* Ta18Ru7 intermetallic [I4/mmm, tetragonal]: r2SCAN calculated density 15.76 g/cm3, E_compound − E_competing phases 47 meV per atom, cohesive energy 7.77 eV atom⁻¹, DOS at EF 0.51 per eV per atom
* Mn(H2PO4)2 [C2/c]: r2SCAN+U+rVV10 calculated density 2.92 g/cm3, E_compound − E_competing phases 24 meV per atom